SiMe3Cl adsorbed on GaN(10-10), with one F on each top Ga and one H on each top N, associative (non-dissociative) adsorption at 1.01 nm⁻²; r2SCAN+rVV10 (remark: at best metastable, as a reacted form is lower in r2SCAN+rVV10); deformation energy of the surface 0.04 eV; deformation energy of the adsorbate 0.02 eV; interaction energy of the deformed adsorbate and surface -0.75 eV; nonlocal dispersion term of the adsorption energy -0.36 eV
NO adsorbed on a β-Si3N4(0001) surface terminated with 6.0 OH nm⁻² and 6.0 NH nm⁻², associative (non-dissociative) adsorption at 0.67 nm⁻²; r2SCAN+rVV10 (remark: the surface is metastable, as it has a lower form); deformation energy of the surface 0.01 eV; deformation energy of the adsorbate 0.00 eV; interaction energy of the deformed adsorbate and surface -0.24 eV; nonlocal dispersion term of the adsorption energy -0.11 eV; zero-point energy change on adsorption 0.03 eV; highest harmonic wavenumber of the adsorbate 1960 cm-1
SiMe3(NHSiMe3) adsorbed on chlorinated rutile TiO2(110), with 2.6 terminal Cl and 2.6 bridging Cl per nm², coverage 0.87 per nm², intact; r2SCAN+rVV10; deformation energy of the surface 0.11 eV; deformation energy of the adsorbate 0.11 eV; interaction energy of the deformed adsorbate and surface -1.10 eV; nonlocal dispersion term of the adsorption energy -0.60 eV
RuCp2 adsorbed on hydroxylated monoclinic ZrO2(001), with 7.5 bridging OH per nm², associative (non-dissociative) adsorption at 0.93 nm⁻²; r2SCAN+rVV10; deformation energy of the surface 0.08 eV; deformation energy of the adsorbate 0.05 eV; interaction energy of the deformed adsorbate and surface -0.85 eV; nonlocal dispersion term of the adsorption energy -0.49 eV
PH3 adsorbed at the bare (110) facet of IrO2, associative (non-dissociative) adsorption at 0.83 nm⁻²; r2SCAN+rVV10 (remark: the thin slab distorts; at best metastable, as a reacted form is lower in r2SCAN+rVV10); deformation energy of the surface 0.28 eV; deformation energy of the adsorbate 0.17 eV; interaction energy of the deformed adsorbate and surface -3.14 eV; nonlocal dispersion term of the adsorption energy -0.25 eV; zero-point energy change on adsorption 0.12 eV; highest harmonic wavenumber of the adsorbate 2470 cm-1
EtOH/NiO(100), clean, associative (non-dissociative) adsorption at 0.73 nm⁻²; r2SCAN+rVV10 (remark: no Hubbard U); deformation energy of the surface 0.07 eV; deformation energy of the adsorbate 0.02 eV; interaction energy of the deformed adsorbate and surface -1.05 eV; nonlocal dispersion term of the adsorption energy -0.27 eV
C2H4 on hydroxylated β-Ga2O3(010) with 5.8 μ1-OH and 5.8 bridging OH per nm², associative (non-dissociative) adsorption at 0.73 nm⁻²; r2SCAN+rVV10; deformation energy of the surface 0.04 eV; deformation energy of the adsorbate 0.00 eV; interaction energy of the deformed adsorbate and surface -0.46 eV; nonlocal dispersion term of the adsorption energy -0.21 eV; zero-point energy change on adsorption 0.04 eV; highest harmonic wavenumber of the adsorbate 3212 cm-1
(benzene)(1,3-cyclohexadiene)ruthenium adsorbed on Ru(0001), with a quarter layer of O in hcp hollows (2×2), associative (non-dissociative) adsorption at 0.99 nm⁻²; r2SCAN+rVV10 (remark: partly dissociated, with a bond stretched by over 18%; at best metastable, as a reacted form is lower in r2SCAN+rVV10); deformation energy of the surface 0.14 eV; deformation energy of the adsorbate 2.73 eV; interaction energy of the deformed adsorbate and surface -4.31 eV; nonlocal dispersion term of the adsorption energy -0.98 eV
Zr(NEtMe)4 adsorbed on bare wurtzite ZnO(10-10), associative (non-dissociative) adsorption at 0.54 nm⁻²; r2SCAN+rVV10; deformation energy of the surface 1.19 eV; deformation energy of the adsorbate 2.94 eV; interaction energy of the deformed adsorbate and surface -8.09 eV; nonlocal dispersion term of the adsorption energy -1.12 eV
ZrCl4 adsorbed on fluorinated bixbyite In2O3(111) with 10.1 F per nm², associative (non-dissociative) adsorption at 0.56 nm⁻²; r2SCAN+rVV10 (remark: one of several forms of this termination; a bond of the surface opens); deformation energy of the surface 2.59 eV; deformation energy of the adsorbate 1.58 eV; interaction energy of the deformed adsorbate and surface -6.69 eV; nonlocal dispersion term of the adsorption energy -0.53 eV; zero-point energy change on adsorption 0.03 eV; highest harmonic wavenumber of the adsorbate 400 cm-1
CO on the SrO-terminated, hydroxylated tetragonal SrTiO3(001) surface (3.3 nm⁻² OH bridging two Sr atoms, 3.3 nm⁻² lattice OH), associative (non-dissociative) adsorption at 0.83 nm⁻²; r2SCAN+rVV10 (remark: the real surface's reconstruction is left out; the surface is metastable, as it has a lower form; a bond of the surface opens); deformation energy of the surface 1.03 eV; deformation energy of the adsorbate 0.71 eV; interaction energy of the deformed adsorbate and surface -2.09 eV; nonlocal dispersion term of the adsorption energy -0.16 eV; zero-point energy change on adsorption 0.07 eV; highest harmonic wavenumber of the adsorbate 1485 cm-1
O3 adsorbed on α-cristobalite SiO2(101) with 4.9 OCH3 per nm², coverage 0.61 per nm², intact; r2SCAN+rVV10 (remark: at best metastable, as a reacted form is lower in r2SCAN+rVV10); deformation energy of the surface 0.07 eV; deformation energy of the adsorbate 0.00 eV; interaction energy of the deformed adsorbate and surface -0.34 eV; nonlocal dispersion term of the adsorption energy -0.19 eV; zero-point energy change on adsorption 0.04 eV; highest harmonic wavenumber of the adsorbate 1204 cm-1
GeH4 on hydroxylated monoclinic HfO2(001) with 7.6 bridging OH per nm², associative (non-dissociative) adsorption at 0.95 nm⁻²; r2SCAN+rVV10; deformation energy of the surface 0.02 eV; deformation energy of the adsorbate 0.01 eV; interaction energy of the deformed adsorbate and surface -0.37 eV; nonlocal dispersion term of the adsorption energy -0.19 eV; zero-point energy change on adsorption 0.03 eV; highest harmonic wavenumber of the adsorbate 2193 cm-1